Calculated properties

According to r2SCAN+rVV10, RbK₂TlBr₆ (space group R3) has a mean atomic volume of 37.9 Å³ per atom.
At the r2SCAN level, Zr₆P₂S (space group C2/m) shows a plasma frequency of 2.82 eV, a root-mean-square Fermi velocity of 2.88 ×10⁵ m/s, an interconnect figure of merit ρλ of 18.9 ×10⁻¹⁶ Ω m², a ħω_p,min of 2.53 eV, a maximum plasma frequency of 3.11 eV and a resistivity scaling figure of merit ρλ for the best axis of 15.6 ×10⁻¹⁶ Ω m².